DFT results

r2SCAN meta-GGA gives monoclinic InMgSi (P21/m) an unscreened free-carrier plasma energy ħω_p of 5.00 eV, a minimum unscreened plasma energy over polarizations of 2.52 eV, a lowest bulk plasmon energy of 13.03 eV, a solar absorptance of an opaque sample of 38 %, a light transmittance τ_v of a 10 nm layer of 20 % and a spectral width of the indefinite-permittivity range of 0.21 eV.
r2SCAN meta-GGA gives rhombohedral Nb6TaGe (R-3m) a B_0 of 180 GPa.
r2SCAN meta-GGA gives orthorhombic La2GeSi2 (Cmcm) an elastic modulus c11 of 98.1 GPa, an elastic modulus c12 of 47.7 GPa, an elastic modulus c13 of 56.1 GPa, an elastic modulus c22 of 163 GPa, an elastic modulus c23 of 44.0 GPa and an elastic modulus c33 of 112 GPa.
r2SCAN meta-GGA gives Sc2TaRu3 (Cmmm) an elastic modulus c11 of 325 GPa, an elastic modulus c12 of 157 GPa, an elastic modulus c13 of 98.9 GPa, an elastic modulus c22 of 323 GPa, an elastic modulus c23 of 101 GPa and an elastic modulus c33 of 348 GPa.
r²SCAN+rVV10 gives C22H24CdCl2N8O2S2 (P-1) a formation energy relative to the convex hull of 272 meV atom⁻¹, a cohesive energy of 4.70 eV atom⁻¹ and a theoretical density of 1.83 g cm⁻³.
r2SCAN meta-GGA gives tetragonal TiGeSb (P4/nmm) an average atomic basin volume of titanium from Bader analysis of 11.0 Å³, an average atomic basin volume of germanium from Bader analysis of 19.1 Å³ and an average atomic basin volume of antimony from Bader analysis of 26.3 Å³.
r2SCAN meta-GGA predicts that orthorhombic strontium monogermanide (Pnma) has a worst-axis ρ_0λ of 82.0 ×10⁻¹⁶ Ω m².
r2SCAN meta-GGA gives rhombohedral CuNi8Zr3 (R3m) a formation energy of -0.39 eV atom⁻¹.